Relaxed structures from a DFT study of N2 adsorbed on Ir(111) precovered with 9.7 O per nm²

They can include metastable forms and reference structures, such as a clean host or a free molecule. Learned potentials proposed many of the starting structures, and made any amorphous part.

A slab (Ir96N2O10), relaxed in rev-vdW-DF2 with the first 64 atoms held:
108
Lattice="10.9144 0 0 -5.4572 9.4522 0 0 0 27.5" pbc="T T F"
Ir 1.364 0.788 6
Ir 4.093 0.788 6
Ir 6.822 0.788 6
Ir 9.55 0.788 6
Ir 0 3.151 6
Ir 2.729 3.151 6
Ir 5.457 3.151 6
Ir 8.186 3.151 6
Ir -1.364 5.514 6
Ir 1.364 5.514 6
Ir 4.093 5.514 6
Ir 6.822 5.514 6
Ir -2.729 7.877 6
Ir 0 7.877 6
Ir 2.729 7.877 6
Ir 5.457 7.877 6
Ir 0 0 8.228
Ir 2.729 0 8.228
Ir 5.457 0 8.228
Ir 8.186 0 8.228
Ir -1.364 2.363 8.228
Ir 1.364 2.363 8.228
Ir 4.093 2.363 8.228
Ir 6.822 2.363 8.228
Ir -2.729 4.726 8.228
Ir 0 4.726 8.228
Ir 2.729 4.726 8.228
Ir 5.457 4.726 8.228
Ir -4.093 7.089 8.228
Ir -1.364 7.089 8.228
Ir 1.364 7.089 8.228
Ir 4.093 7.089 8.228
Ir 0 1.575 10.456
Ir 2.729 1.575 10.456
Ir 5.457 1.575 10.456
Ir 8.186 1.575 10.456
Ir -1.364 3.938 10.456
Ir 1.364 3.938 10.456
Ir 4.093 3.938 10.456
Ir 6.822 3.938 10.456
Ir -2.729 6.301 10.456
Ir 0 6.301 10.456
Ir 2.729 6.301 10.456
Ir 5.457 6.301 10.456
Ir -4.093 8.665 10.456
Ir -1.364 8.665 10.456
Ir 1.364 8.665 10.456
Ir 4.093 8.665 10.456
Ir 1.364 0.788 12.684
Ir 4.093 0.788 12.684
Ir 6.822 0.788 12.684
Ir 9.55 0.788 12.684
Ir 0 3.151 12.684
Ir 2.729 3.151 12.684
Ir 5.457 3.151 12.684
Ir 8.186 3.151 12.684
Ir -1.364 5.514 12.684
Ir 1.364 5.514 12.684
Ir 4.093 5.514 12.684
Ir 6.822 5.514 12.684
Ir -2.729 7.877 12.684
Ir 0 7.877 12.684
Ir 2.729 7.877 12.684
Ir 5.457 7.877 12.684
Ir 0.011 0.005 14.928
Ir 5.444 0.005 14.908
Ir 8.181 0.005 14.929
Ir 9.552 2.331 14.909
Ir 1.365 2.381 14.882
Ir 4.096 2.361 14.932
Ir 6.826 2.378 14.884
Ir -2.727 4.723 14.937
Ir -0.016 4.734 14.904
Ir 2.731 4.706 14.908
Ir 5.472 4.722 14.884
Ir -1.364 7.065 14.899
Ir 1.392 7.101 14.903
Ir 4.096 7.079 14.927
Ir 6.797 7.104 14.916
Ir -2.711 9.442 14.88
Ir 2.744 1.577 17.116
Ir -0.047 6.267 17.141
Ir 2.739 6.339 17.128
Ir 1.398 8.633 17.13
Ir -1.362 8.705 17.149
Ir -0.002 1.539 17.152
Ir 5.389 1.525 17.182
Ir 8.218 1.547 17.156
Ir 1.409 3.907 17.151
Ir 4.026 3.883 17.184
Ir -1.348 3.982 17.15
Ir -2.681 6.292 17.15
Ir 5.459 6.339 17.155
Ir -4.112 8.67 17.152
Ir 4.097 8.663 17.227
Ir 6.792 3.913 17.252
O 6.833 0.746 18.427
O 0.012 3.14 18.424
O 8.257 3.12 18.448
O 1.372 5.521 18.417
O 4.075 5.523 18.427
O 6.837 5.579 18.447
O -2.723 7.886 18.432
O 0.008 7.861 18.424
O 1.411 0.809 18.455
O 5.377 3.093 18.476
N 4.098 8.655 19.188
N 4.098 8.649 20.302

A slab (Ir96N2O10), relaxed in rev-vdW-DF2 with the first 64 atoms held:
108
Lattice="10.9144 0 0 -5.4572 9.4522 0 0 0 27.5" pbc="T T F"
Ir 1.364 0.788 6
Ir 4.093 0.788 6
Ir 6.822 0.788 6
Ir 9.55 0.788 6
Ir 0 3.151 6
Ir 2.729 3.151 6
Ir 5.457 3.151 6
Ir 8.186 3.151 6
Ir -1.364 5.514 6
Ir 1.364 5.514 6
Ir 4.093 5.514 6
Ir 6.822 5.514 6
Ir -2.729 7.877 6
Ir 0 7.877 6
Ir 2.729 7.877 6
Ir 5.457 7.877 6
Ir 0 0 8.228
Ir 2.729 0 8.228
Ir 5.457 0 8.228
Ir 8.186 0 8.228
Ir -1.364 2.363 8.228
Ir 1.364 2.363 8.228
Ir 4.093 2.363 8.228
Ir 6.822 2.363 8.228
Ir -2.729 4.726 8.228
Ir 0 4.726 8.228
Ir 2.729 4.726 8.228
Ir 5.457 4.726 8.228
Ir -4.093 7.089 8.228
Ir -1.364 7.089 8.228
Ir 1.364 7.089 8.228
Ir 4.093 7.089 8.228
Ir 0 1.575 10.456
Ir 2.729 1.575 10.456
Ir 5.457 1.575 10.456
Ir 8.186 1.575 10.456
Ir -1.364 3.938 10.456
Ir 1.364 3.938 10.456
Ir 4.093 3.938 10.456
Ir 6.822 3.938 10.456
Ir -2.729 6.301 10.456
Ir 0 6.301 10.456
Ir 2.729 6.301 10.456
Ir 5.457 6.301 10.456
Ir -4.093 8.665 10.456
Ir -1.364 8.665 10.456
Ir 1.364 8.665 10.456
Ir 4.093 8.665 10.456
Ir 1.364 0.788 12.684
Ir 4.093 0.788 12.684
Ir 6.822 0.788 12.684
Ir 9.55 0.788 12.684
Ir 0 3.151 12.684
Ir 2.729 3.151 12.684
Ir 5.457 3.151 12.684
Ir 8.186 3.151 12.684
Ir -1.364 5.514 12.684
Ir 1.364 5.514 12.684
Ir 4.093 5.514 12.684
Ir 6.822 5.514 12.684
Ir -2.729 7.877 12.684
Ir 0 7.877 12.684
Ir 2.729 7.877 12.684
Ir 5.457 7.877 12.684
Ir 0.002 0.001 14.847
Ir -2.727 4.727 14.847
Ir 5.457 0.002 14.858
Ir 1.369 2.359 14.92
Ir 4.112 2.375 14.915
Ir 6.819 2.361 14.943
Ir 9.538 2.356 14.884
Ir 0.004 4.719 14.924
Ir 2.728 4.728 14.858
Ir 5.456 4.719 14.947
Ir -1.36 7.085 14.92
Ir 1.383 7.101 14.914
Ir 4.091 7.087 14.942
Ir 6.81 7.082 14.884
Ir -2.724 9.445 14.924
Ir 2.727 9.445 14.947
Ir 2.634 1.515 17.148
Ir 0.026 1.574 17.105
Ir -1.346 3.951 17.107
Ir -0.095 6.241 17.148
Ir -2.703 6.3 17.105
Ir -4.075 8.677 17.108
Ir 5.442 1.598 17.198
Ir 8.208 1.586 17.21
Ir 1.293 3.877 17.173
Ir 4.106 3.894 17.201
Ir 6.81 3.924 17.189
Ir 2.713 6.325 17.194
Ir 5.479 6.313 17.21
Ir -1.435 8.603 17.173
Ir 1.378 8.62 17.198
Ir 4.082 8.65 17.188
O 4.03 0.757 18.418
O 9.648 0.816 18.443
O 2.681 3.091 18.435
O 1.302 5.484 18.418
O 6.919 5.542 18.444
O -0.047 7.818 18.435
O 5.534 7.944 18.45
O 6.804 0.762 18.459
O 8.263 3.218 18.45
O 4.074 5.49 18.459
N 2.672 7.791 20.629
N 1.945 7.292 21.288

A slab (Ir96N2O10), relaxed in rev-vdW-DF2 with the first 64 atoms held:
108
Lattice="10.9144 0 0 -5.4572 9.4522 0 0 0 27.5" pbc="T T F"
Ir 1.364 0.788 6
Ir 4.093 0.788 6
Ir 6.822 0.788 6
Ir 9.55 0.788 6
Ir 0 3.151 6
Ir 2.729 3.151 6
Ir 5.457 3.151 6
Ir 8.186 3.151 6
Ir -1.364 5.514 6
Ir 1.364 5.514 6
Ir 4.093 5.514 6
Ir 6.822 5.514 6
Ir -2.729 7.877 6
Ir 0 7.877 6
Ir 2.729 7.877 6
Ir 5.457 7.877 6
Ir 0 0 8.228
Ir 2.729 0 8.228
Ir 5.457 0 8.228
Ir 8.186 0 8.228
Ir -1.364 2.363 8.228
Ir 1.364 2.363 8.228
Ir 4.093 2.363 8.228
Ir 6.822 2.363 8.228
Ir -2.729 4.726 8.228
Ir 0 4.726 8.228
Ir 2.729 4.726 8.228
Ir 5.457 4.726 8.228
Ir -4.093 7.089 8.228
Ir -1.364 7.089 8.228
Ir 1.364 7.089 8.228
Ir 4.093 7.089 8.228
Ir 0 1.575 10.456
Ir 2.729 1.575 10.456
Ir 5.457 1.575 10.456
Ir 8.186 1.575 10.456
Ir -1.364 3.938 10.456
Ir 1.364 3.938 10.456
Ir 4.093 3.938 10.456
Ir 6.822 3.938 10.456
Ir -2.729 6.301 10.456
Ir 0 6.301 10.456
Ir 2.729 6.301 10.456
Ir 5.457 6.301 10.456
Ir -4.093 8.665 10.456
Ir -1.364 8.665 10.456
Ir 1.364 8.665 10.456
Ir 4.093 8.665 10.456
Ir 1.364 0.788 12.684
Ir 4.093 0.788 12.684
Ir 6.822 0.788 12.684
Ir 9.55 0.788 12.684
Ir 0 3.151 12.684
Ir 2.729 3.151 12.684
Ir 5.457 3.151 12.684
Ir 8.186 3.151 12.684
Ir -1.364 5.514 12.684
Ir 1.364 5.514 12.684
Ir 4.093 5.514 12.684
Ir 6.822 5.514 12.684
Ir -2.729 7.877 12.684
Ir 0 7.877 12.684
Ir 2.729 7.877 12.684
Ir 5.457 7.877 12.684
Ir 0.006 0.004 14.922
Ir 2.744 0.009 14.903
Ir 5.447 0.01 14.898
Ir 9.546 2.329 14.9
Ir 1.361 2.376 14.889
Ir 4.097 2.358 14.947
Ir 6.828 2.385 14.881
Ir -2.728 4.724 14.911
Ir 0.012 4.737 14.913
Ir 2.725 4.708 14.916
Ir 5.439 4.717 14.883
Ir -1.365 7.067 14.908
Ir 1.384 7.099 14.914
Ir 4.095 7.074 14.933
Ir 6.801 7.1 14.911
Ir 2.725 9.436 14.895
Ir 8.199 1.575 17.089
Ir -1.408 3.905 17.081
Ir -2.67 6.228 17.143
Ir -4.132 8.648 17.127
Ir -1.341 8.719 17.143
Ir 1.435 8.671 17.126
Ir -0.07 1.549 17.161
Ir 2.763 1.514 17.18
Ir 5.468 1.52 17.171
Ir 6.897 3.927 17.168
Ir 4.1 3.955 17.239
Ir -0.041 6.274 17.152
Ir 5.489 6.345 17.157
Ir 2.728 6.369 17.154
Ir 4.102 8.665 17.221
Ir 1.335 3.909 17.262
O 1.318 0.747 18.44
O 5.546 3.115 18.423
O -2.716 7.848 18.38
O 0.011 7.884 18.413
O 6.925 0.791 18.458
O -0.161 3.133 18.471
O 2.739 3.068 18.471
O 6.874 5.514 18.459
O 1.348 5.584 18.451
O 4.103 5.612 18.45
N 4.091 8.682 19.179
N 4.092 8.684 20.293

A slab (Ir96N2O10), relaxed in rev-vdW-DF2 with the first 64 atoms held:
108
Lattice="10.9144 0 0 -5.4572 9.4522 0 0 0 27.5" pbc="T T F"
Ir 1.364 0.788 6
Ir 4.093 0.788 6
Ir 6.822 0.788 6
Ir 9.55 0.788 6
Ir 0 3.151 6
Ir 2.729 3.151 6
Ir 5.457 3.151 6
Ir 8.186 3.151 6
Ir -1.364 5.514 6
Ir 1.364 5.514 6
Ir 4.093 5.514 6
Ir 6.822 5.514 6
Ir -2.729 7.877 6
Ir 0 7.877 6
Ir 2.729 7.877 6
Ir 5.457 7.877 6
Ir 0 0 8.228
Ir 2.729 0 8.228
Ir 5.457 0 8.228
Ir 8.186 0 8.228
Ir -1.364 2.363 8.228
Ir 1.364 2.363 8.228
Ir 4.093 2.363 8.228
Ir 6.822 2.363 8.228
Ir -2.729 4.726 8.228
Ir 0 4.726 8.228
Ir 2.729 4.726 8.228
Ir 5.457 4.726 8.228
Ir -4.093 7.089 8.228
Ir -1.364 7.089 8.228
Ir 1.364 7.089 8.228
Ir 4.093 7.089 8.228
Ir 0 1.575 10.456
Ir 2.729 1.575 10.456
Ir 5.457 1.575 10.456
Ir 8.186 1.575 10.456
Ir -1.364 3.938 10.456
Ir 1.364 3.938 10.456
Ir 4.093 3.938 10.456
Ir 6.822 3.938 10.456
Ir -2.729 6.301 10.456
Ir 0 6.301 10.456
Ir 2.729 6.301 10.456
Ir 5.457 6.301 10.456
Ir -4.093 8.665 10.456
Ir -1.364 8.665 10.456
Ir 1.364 8.665 10.456
Ir 4.093 8.665 10.456
Ir 1.364 0.788 12.684
Ir 4.093 0.788 12.684
Ir 6.822 0.788 12.684
Ir 9.55 0.788 12.684
Ir 0 3.151 12.684
Ir 2.729 3.151 12.684
Ir 5.457 3.151 12.684
Ir 8.186 3.151 12.684
Ir -1.364 5.514 12.684
Ir 1.364 5.514 12.684
Ir 4.093 5.514 12.684
Ir 6.822 5.514 12.684
Ir -2.729 7.877 12.684
Ir 0 7.877 12.684
Ir 2.729 7.877 12.684
Ir 5.457 7.877 12.684
Ir 8.188 0.001 14.847
Ir 5.459 4.727 14.846
Ir 2.728 0.002 14.859
Ir -1.36 2.359 14.92
Ir 1.383 2.375 14.915
Ir 4.091 2.361 14.943
Ir 6.809 2.355 14.883
Ir -2.724 4.719 14.923
Ir 0 4.728 14.859
Ir 2.727 4.719 14.947
Ir -4.089 7.085 14.919
Ir -1.345 7.101 14.914
Ir 1.362 7.087 14.943
Ir 4.081 7.082 14.883
Ir -5.453 9.445 14.923
Ir -0.002 9.445 14.947
Ir -0.095 1.514 17.148
Ir 8.212 1.574 17.105
Ir 6.84 3.952 17.106
Ir -2.822 6.241 17.144
Ir 5.484 6.3 17.103
Ir 4.111 8.677 17.108
Ir 2.712 1.598 17.198
Ir 5.48 1.587 17.209
Ir -1.436 3.877 17.174
Ir 1.377 3.894 17.201
Ir 4.082 3.924 17.188
Ir -0.017 6.324 17.198
Ir 2.751 6.313 17.21
Ir -4.164 8.603 17.174
Ir -1.351 8.62 17.201
Ir 1.353 8.65 17.189
O 1.301 0.757 18.419
O 6.919 0.816 18.444
O -0.048 3.091 18.435
O -1.429 5.484 18.418
O 4.191 5.542 18.443
O -2.777 7.816 18.434
O 4.075 0.764 18.459
O 5.534 3.218 18.45
O 1.346 5.49 18.459
O 2.806 7.944 18.45
N 7.158 5.025 20.818
N 6.609 5.977 20.753

A slab (Ir96N2O10), relaxed in rev-vdW-DF2 with the first 64 atoms held:
108
Lattice="10.9144 0 0 -5.4572 9.4522 0 0 0 27.5" pbc="T T F"
Ir 1.364 0.788 6
Ir 4.093 0.788 6
Ir 6.822 0.788 6
Ir 9.55 0.788 6
Ir 0 3.151 6
Ir 2.729 3.151 6
Ir 5.457 3.151 6
Ir 8.186 3.151 6
Ir -1.364 5.514 6
Ir 1.364 5.514 6
Ir 4.093 5.514 6
Ir 6.822 5.514 6
Ir -2.729 7.877 6
Ir 0 7.877 6
Ir 2.729 7.877 6
Ir 5.457 7.877 6
Ir 0 0 8.228
Ir 2.729 0 8.228
Ir 5.457 0 8.228
Ir 8.186 0 8.228
Ir -1.364 2.363 8.228
Ir 1.364 2.363 8.228
Ir 4.093 2.363 8.228
Ir 6.822 2.363 8.228
Ir -2.729 4.726 8.228
Ir 0 4.726 8.228
Ir 2.729 4.726 8.228
Ir 5.457 4.726 8.228
Ir -4.093 7.089 8.228
Ir -1.364 7.089 8.228
Ir 1.364 7.089 8.228
Ir 4.093 7.089 8.228
Ir 0 1.575 10.456
Ir 2.729 1.575 10.456
Ir 5.457 1.575 10.456
Ir 8.186 1.575 10.456
Ir -1.364 3.938 10.456
Ir 1.364 3.938 10.456
Ir 4.093 3.938 10.456
Ir 6.822 3.938 10.456
Ir -2.729 6.301 10.456
Ir 0 6.301 10.456
Ir 2.729 6.301 10.456
Ir 5.457 6.301 10.456
Ir -4.093 8.665 10.456
Ir -1.364 8.665 10.456
Ir 1.364 8.665 10.456
Ir 4.093 8.665 10.456
Ir 1.364 0.788 12.684
Ir 4.093 0.788 12.684
Ir 6.822 0.788 12.684
Ir 9.55 0.788 12.684
Ir 0 3.151 12.684
Ir 2.729 3.151 12.684
Ir 5.457 3.151 12.684
Ir 8.186 3.151 12.684
Ir -1.364 5.514 12.684
Ir 1.364 5.514 12.684
Ir 4.093 5.514 12.684
Ir 6.822 5.514 12.684
Ir -2.729 7.877 12.684
Ir 0 7.877 12.684
Ir 2.729 7.877 12.684
Ir 5.457 7.877 12.684
Ir 8.188 0 14.847
Ir 5.459 4.727 14.846
Ir 2.728 0.002 14.859
Ir -1.36 2.359 14.92
Ir 1.383 2.375 14.915
Ir 4.091 2.361 14.943
Ir 6.809 2.355 14.883
Ir -2.724 4.719 14.923
Ir 0 4.728 14.859
Ir 2.727 4.719 14.947
Ir -4.089 7.085 14.919
Ir -1.345 7.101 14.914
Ir 1.362 7.087 14.943
Ir 4.081 7.082 14.884
Ir -5.453 9.445 14.924
Ir -0.002 9.445 14.947
Ir -0.095 1.514 17.148
Ir 8.212 1.574 17.105
Ir 6.84 3.951 17.105
Ir -2.823 6.241 17.144
Ir 5.484 6.3 17.104
Ir 4.111 8.677 17.108
Ir 2.712 1.598 17.198
Ir 5.48 1.587 17.209
Ir -1.436 3.877 17.173
Ir 1.377 3.894 17.201
Ir 4.082 3.924 17.188
Ir -0.017 6.324 17.198
Ir 2.751 6.313 17.21
Ir -4.164 8.603 17.174
Ir -1.351 8.62 17.201
Ir 1.353 8.65 17.189
O 1.301 0.756 18.418
O 6.919 0.816 18.444
O -0.048 3.091 18.435
O -1.429 5.483 18.418
O 4.19 5.542 18.443
O -2.776 7.816 18.434
O 4.075 0.763 18.459
O 5.535 3.218 18.45
O 1.346 5.49 18.459
O 2.806 7.944 18.451
N 6.708 5.817 20.694
N 7.254 4.884 20.904
